{"compound": "MgTi2Pt4Zn", "space_group": "R-3m, no. 166", "method": "r2SCAN meta-GGA", "interband ε2 (3 eV)": 12, "interband ε2 (5 eV)": 9.7}
{"compound": "Ca2Ni4Ga3Sn", "space_group": "P-4m2, no. 115", "method": "r2SCAN meta-GGA", "interband ε2 (3 eV)": 8.0, "interband ε2 (5 eV)": 6.1}
{"compound": "La3InAl2", "space_group": "P-3m1, no. 164", "method": "r2SCAN meta-GGA", "interband ε2 (3 eV)": 9.5, "interband ε2 (5 eV)": 5.3}
{"compound": "Sr4LaIn5", "space_group": "P4/mmm", "method": "r2SCAN meta-GGA", "interband ε2 (0.5 eV)": 48, "interband ε2 (0.75 eV)": 23, "interband ε2 (1 eV)": 21, "interband ε2 (1.25 eV)": 20, "interband ε2 (1.5 eV)": 21, "interband ε2 (2 eV)": 14}
{"compound": "TiCuAg", "space_group": "P4/nmm, no. 129", "method": "r2SCAN meta-GGA", "interband ε2 (0.5 eV)": 63, "interband ε2 (0.75 eV)": 77, "interband ε2 (1 eV)": 44, "interband ε2 (1.25 eV)": 36, "interband ε2 (1.5 eV)": 35, "interband ε2 (2 eV)": 26}
{"compound": "LaSnOTe2", "space_group": "P4/nmm, no. 129", "method": "r2SCAN+rVV10", "interband ε2 (3 eV)": 6.2, "interband ε2 (5 eV)": 8.4}
{"compound": "Pd5In2Ga", "space_group": "Pbam, no. 55", "method": "r2SCAN meta-GGA", "interband ε2 (0.5 eV)": 79, "interband ε2 (0.75 eV)": 85, "interband ε2 (1 eV)": 49, "interband ε2 (1.25 eV)": 31, "interband ε2 (1.5 eV)": 22, "interband ε2 (2 eV)": 13}
{"compound": "Ca3Ag4Ga4", "space_group": "Immm, no. 71", "method": "r2SCAN meta-GGA", "interband ε2 (3 eV)": 5.0, "interband ε2 (5 eV)": 5.3}
{"compound": "Hf3Zr3GeSb2", "space_group": "P-62m, no. 189", "method": "r2SCAN meta-GGA", "interband ε2 (3 eV)": 8.2, "interband ε2 (5 eV)": 7.2}
{"compound": "ZrMoCr4", "space_group": "F-43m, no. 216", "method": "r2SCAN meta-GGA", "interband ε2 (0.5 eV)": 79, "interband ε2 (0.75 eV)": 47, "interband ε2 (1 eV)": 37, "interband ε2 (1.25 eV)": 42, "interband ε2 (1.5 eV)": 47, "interband ε2 (2 eV)": 42}
{"compound": "HfPt6Cu5", "space_group": "Cmmm, no. 65", "method": "r2SCAN meta-GGA", "interband ε2 (3 eV)": 18, "interband ε2 (5 eV)": 7.0}
{"compound": "Fe5Pt", "space_group": "Cmmm, no. 65", "method": "r2SCAN meta-GGA", "interband ε2 (3 eV)": 14, "interband ε2 (5 eV)": 5.8}
{"compound": "Ni9ZnSi2", "space_group": "P4/mmm, no. 123", "method": "r2SCAN meta-GGA", "interband ε2 (0.5 eV)": 43, "interband ε2 (0.75 eV)": 62, "interband ε2 (1 eV)": 72, "interband ε2 (1.25 eV)": 64, "interband ε2 (1.5 eV)": 47, "interband ε2 (2 eV)": 25}
{"compound": "CsNiS", "space_group": "C2/m, no. 12", "method": "r2SCAN+rVV10", "interband ε2 (0.5 eV)": 2.3, "interband ε2 (0.75 eV)": 6.6, "interband ε2 (1 eV)": 2.2, "interband ε2 (1.25 eV)": 1.1, "interband ε2 (1.5 eV)": 1.4, "interband ε2 (2 eV)": 0.92}
{"compound": "BaYSe2", "space_group": "R3m", "method": "r2SCAN+rVV10", "interband ε2 (0.5 eV)": 1.4, "interband ε2 (0.75 eV)": 17, "interband ε2 (1 eV)": 10, "interband ε2 (1.25 eV)": 5.7, "interband ε2 (1.5 eV)": 3.3, "interband ε2 (2 eV)": 1.3}
{"compound": "MgZn3Al3", "space_group": "P63/m, no. 176", "method": "r2SCAN meta-GGA", "interband ε2 (0.5 eV)": 251, "interband ε2 (0.75 eV)": 132, "interband ε2 (1 eV)": 82, "interband ε2 (1.25 eV)": 61, "interband ε2 (1.5 eV)": 46, "interband ε2 (2 eV)": 23}